Computed values

Q: What does HSE06 give for rhombohedral KTiS₂ (potassium titanium sulfide) [R-3m, No. 166]?
A: The calculated Eg is 1.90 eV.